According to DFT-r2SCAN, LaPdSb (P63/mmc) has a bulk modulus of 85 GPa.
At the DFT-r2SCAN level, tetragonal GaVO₄ (I-4) shows a bulk modulus of 9 GPa.
At the r2SCAN+rVV10 level, triclinic Ag₈Hg₇MoSb₈Se₁₆ (P1) shows a bulk modulus of 23 GPa.
According to DFT-r2SCAN, trigonal LiYNi₂Ge₂ (P-3m1) has a bulk modulus of 107 GPa.